Calculated properties

Crystal & Space group & Case & Method & Remark & Result \\
\hline
NiPS4 & C2/m & - & r2SCAN+rVV10 & - & layer net moment 0.99 μB per formula unit; layer thickness between outermost nuclei 2.61 Å; layer spacing in the crystal 5.71 Å; shortest contact between layers 3.63 Å \\
CsLiCN2 & P2/c & interstitial H, in the growth that favours it most & r2SCAN with HSE06 band edges & - & formation energy with Fermi level at valence band top (charge +1) -0.26 eV; formation energy with Fermi level at valence band top (charge 0) 2.78 eV; formation energy with Fermi level at valence band top (charge -1) 4.20 eV \\
Sc5Te4 & I4/m & (310) surface, ending in Te over Sc, Te and Sc & r2SCAN+rVV10 & - & outer atoms move out from slab middle (Te) 0.07 Å \\
(11$\bar{1}$)-oriented ordered Zr$_{0.5}$Ti$_{0.5}$O$_{2}$ surface & #13 & top layer 2 O, then O, from the bulk band edges & DFT-HSE06 & - & electron affinity 3.70 eV \\
I$_{2}$PbY$_{2}$ & #166 & - & r2SCAN+rVV10 & - & energy above hull 0.0 meV/atom; cohesive energy 4.20 eV/atom; density 5.99 g/cm³; formation energy with spin-orbit coupling -1.265 eV/atom \\
BeGeN$_{2}$ & #33 & Ge$_\text{Be}$ & r2SCAN with HSE06 band edges & further charges may be stable & emission width at 300 K (hole capture at charge 0) 0.73 eV \\
ordered Cd$_{0.5}$Zn$_{0.5}$Se & #8 & vanadium dopant on a Zn site, 2a position with (x, y, z) = (0.49, 0, 0.48) & r2SCAN+rVV10 with HSE06 band edges & - & emission width at 300 K (hole capture at charge 0) 0.34 eV \\
CuAu-type In$_{0.5}$Ga$_{0.5}$As & - & Si$_\text{Ga}$-v$_\text{In}$ associate, atomically ordered alloy & DFT-HSE06 & Si_Ga–v_In(-2) can rearrange into a lower defect; Si_Ga–v_In can rearrange into a lower defect & net spin moment (charge -2) 0 μB \\
La2MgNiO6 & R-3 & Mg on La's site & r2SCAN with HSE06 band edges & - & transition level above valence band (+1/-1) 0.63 eV; transition level below conduction band (+1/-1) 2.05 eV \\
(11$\bar{1}$)-oriented As$_{2}$O$_{8}$Pd$_{3}$ surface & #2 & top layer O, then O and As, from the bulk band edges & DFT-r2SCAN & - & electron affinity 5.58 eV \\
V3Te4 & C2/m & (001) surface, ending in Te over VTe & DFT-r2SCAN & - & work function 4.91 eV \\
β-strontium orthosilicate & #14 & v$_\text{O}$, Wyck. 4e, frac. coords [0.15, 0.68, 0.64] & r2SCAN with HSE06 band edges & further charges may be stable & transition level above valence band (+2/0) 3.47 eV; transition level below conduction band (+2/0) 2.86 eV \\
(001)-oriented Fe$_{3}$MnSi$_{8}$ surface & #123 & top layer Si, then Mn & DFT-r2SCAN & - & work function 4.91 eV \\
(11$\bar{2}$2)-oriented BaO$_{6}$PdW surface & #149 & top layer half a layer of O, then O, half a layer of O and BaPdW, from the bulk band edges & DFT-r2SCAN & - & ionization energy 6.71 eV \\
monoclinic HfO2 & P21/c & F on O's site next to interstitial N & DFT-r2SCAN & F_O–N_i(-2) can rearrange into a lower defect; F_O–N_i can rearrange into a lower defect; N_i(-3) can rearrange into a lower defect; the host may rearrange around N_i(-3); N_i can rearrange into a lower defect & binding energy (positive if they attract) (F_O(+1) + N_i(-3) → F_O–N_i(-2)) 1.44 eV \\
SrCa(CO3)2 & Pmc21 & interstitial H & r2SCAN with HSE06 band edges & - & transition level above valence band (+1/-1) 3.33 eV; transition level below conduction band (+1/-1) 3.46 eV \\
NiPd$_{3}$Si$_{4}$ & #11 & Sc at infinite dilution & DFT-r2SCAN & it replaces Si; with a chemical potential of 0.0 eV for the replaced atom & heat of solution from its element -0.60 eV \\
As$_{2}$Co$_{2}$Eu & #139 & Mn at infinite dilution & DFT-r2SCAN & it replaces Co & heat of solution at saturation 0.66 eV; change of volume 4.4 Å³ per solute atom; solute moment -3.3 μB \\
(110)-oriented Ca$_{3}$GeN surface & #221 & top layer half a layer of Ca, then CaGeN & DFT-r2SCAN & - & surface energy 0.90 J/m2 \\
ordered Cd$_{0.25}$Zn$_{0.75}$Se & #38 & F$_\text{Se}$, 2b (0.5 0 0.86), allowed μ$_{i}$ giving the lowest defect E$_{form}$ & r2SCAN+rVV10 with HSE06 band edges & - & formation energy with Fermi level at valence band top (charge +1) -0.35 eV; formation energy with Fermi level at valence band top (charge 0) 1.38 eV; formation energy with Fermi level at valence band top (charge -1) 2.82 eV \\
(111)-oriented NSc$_{3}$Zn surface & #221 & top layer half a layer of N, then Sc$_{3}$Zn & DFT-r2SCAN & - & outer atoms move out from slab middle (N) -0.36 Å \\
(10$\bar{1}$0)-oriented Bi$_{2}$RhZr$_{6}$ surface & #189 & top layer Zr, then Bi & DFT-r2SCAN & - & tensile surface stress averaged over directions 0.4 N/m \\
Ac$_{2}$BiRb$_{3}$S$_{6}$ & #12 & small hole polaron & r2SCAN+rVV10 & - & trapping energy 0.32 eV; level above valence band 0.73 eV; distortion energy 0.41 eV \\
wurtzite ZnO & P63mc & Ga on Zn's site next to N on O's site & DFT-HSE06 & the host may rearrange around N_O(+3) & binding energy (positive if they attract) (Fermi level at the valence band's top) -1.32 eV \\